Computed values

crystal & symmetry & method & cell parameter a [Å] & length of lattice vector b [Å] & c-axis length [Å] \\
\hline
TaNbC2 & P-1 & r²SCAN & 3.163 & 5.476 & 10.49 \\